* wurtzite GaN (space group P63mc), +0.75% biaxial strain in the (0001) plane: PET-OMat-S (machine-learned potential) total energy per atom referenced to zero strain 1.765 meV per atom, average in-plane stress (σ$_{xx}$ + σ$_{yy}$)/2 (tensile > 0) 3.123 GPa
* BiVN$_2$F$_2$ (space group Cmmm, No. 65), +6.75% shear, axes [001] and [100]: DFT (LDA) computed energy band gap 0.00 eV
* AgInI$_2$ (space group I4/mcm, No. 140), under biaxial strain of -1% in the (110) plane: DFT-r2SCAN computed energy band gap 0.98 eV
* AgCu3O2 (space group R-3m): GW (G0W0@PBE) computed smallest valence-to-conduction band gap at the same k-point 1.478 eV
* Ge$_5$C$_3$ (space group P3m1, No. 156), at 12 GPa: DFT (LDA) electronic DOS in a window of about ±0.2 eV centered on the Fermi energy 0.244 states/eV per atom
* InGa$_2$AlO$_6$ (space group R3, No. 146): HSE06@PBE computed energy band gap 4.01 eV
* YV$_5$Al$_7$ (space group Imm2, No. 44): DFT-PBE ΔH$_f$ -0.23 eV/atom
* CdSnPBi (space group R3m, No. 160), using the CdSnPSb cell parameters: DFT-PBEsol mean nearest-neighbour distance 2.592 Å, mean bond length between the Bi site and its 4 nearest neighbours 2.910 Å
* Ta$_2$O$_5$ (space group Pmmn, No. 59): DFT-PBE (remark: without LO-TO splitting) highest Γ-point phonon frequency 973 1/cm
* Dion–Jacobson layered perovskite CsLaNb$_2$O$_7$, uniaxial strain ∥ [100]: +2%, transverse dimensions constant: HSE06@PBE computed energy band gap 3.45 eV
* beta-Si$_3$N$_4$ (space group P6$_3$/m, No. 176): DFT-PBE m$_e$* 0.49 m_0; vs expt.: Si3N4 (amorphous): electron mass 0.5 m_e (film, approximate value)
* AgInTe$_2$ (space group R$\bar{3}$m, No. 166): SevenNet-l3i5 (machine-learned potential) softest optical mode frequency at q = 0 (negative if unstable) 16.28 1/cm
* Y$_2$Ti$_2$O$_5$S$_2$ (space group I4/mmm, No. 139), at 8 GPa: DFT-PBEsol (remark: doubtful) direction-averaged optical dielectric constant 6.921, directionally averaged long-wavelength refractive index 2.631
* Ge$_3$Si$_5$ (space group Amm2, No. 38), uniaxially strained by -2.4% along [010]: Tersoff (force field) (remark: without LO-TO splitting) highest Γ-point phonon frequency 514 1/cm
* NaNdZr$_2$O$_6$ (space group Fm$\bar{3}$m, No. 225), at 10 GPa: DFT-PBE computed energy band gap 0.00 eV
* HfTaNbC$_3$ (space group P3m1, No. 156): PW91 electronic DOS in a window of about ±0.4 eV centered on the Fermi energy 0.287 states/eV per atom
* Li$_2$BiNbO$_6$ (space group R$\bar{3}$, No. 148), under biaxial strain of +1% in the (0001) plane: DFT-PBE (remark: doubtful) reciprocal of the direction-averaged inverse hole effective mass 2.125 m_0
* CdMn$_3$V$_4$O$_{12}$ (space group C2/m, No. 12): DFT-r2SCAN net magnetization 0.24 μB per atom
* Ta$_3$Ni$_4$ (space group R$\bar{3}$, No. 148): DFT (LDA) electronic DOS in a window of about ±0.4 eV centered on the Fermi energy 1.007 states/eV per atom
* Zn$_6$SeTe$_5$ (space group P3m1, No. 156), uniaxially strained by +1% along [1$\bar{1}$00]: Stillinger-Weber (force field) total energy per atom referenced to zero strain 0.521 meV per atom, axial stress under uniaxial loading (tensile positive) 0.602 GPa
* antiperovskite Mn3InC (space group Pm-3m): RPBE net magnetization 1.17 μB per atom
* Al$_6$Se$_7$ (space group P2$_1$/m, No. 11): DFT (LDA) volume 20.3 Å³/atom
* YScInN$_3$ (space group Cmcm, No. 63): PET-OMat-S+D3(BJ) (machine-learned potential) volume 12.8 Å³/atom
* Hf$_3$Zr$_2$C$_2$N$_3$ (space group R3m, No. 160): DFT-r2SCAN computed energy band gap 0.00 eV
* Ti$_2$VMoN$_2$ (space group Imm2, No. 44), uniaxially strained by -1% along [010]: PET-OMat-S (machine-learned potential) total energy per atom referenced to zero strain 1.057 meV per atom, axial stress under uniaxial loading (tensile positive) -2.898 GPa
* Ca$_4$PBiO (space group I4mm, No. 107), under biaxial strain of -0.5% in the (100) plane: optB88-vdW volume 24.2 Å³/atom
* Ni: DFT-PBE elastic Debye temperature θ$_D$ 484.4 K; vs expt.: Debye temperature 375 K (fcc, mean value)
* KYCu$_{10}$ (space group P6/mmm, No. 191): WC electronic DOS in a window of about ±0.4 eV centered on the Fermi energy 0.409 states/eV per atom
* Sr$_2$AlBiO$_6$ (space group Fm$\bar{3}$m, No. 225), at 3 GPa: DFT-PBEsol volume 12.3 Å³/atom
* MgCdZnO$_3$ (space group P3m1, No. 156): PBE+D3(BJ) (remark: doubtful: it includes the strain energy of another functional's geometry) ΔH$_f$ -1.69 eV/atom
* MnFe$_2$Pt (space group Pmm2, No. 25), uniaxially strained by -3% along [010]: DFT (LDA) electronic DOS in a window of about ±0.2 eV centered on the Fermi energy 1.030 states/eV per atom, spin polarization near the Fermi level -8.53 %, maximum site-projected spin moment 3.137 μB
* Zr$_2$GeO$_6$ (space group P$\bar{3}$m1, No. 164): PW91+U m$_e$* 1.13 m_0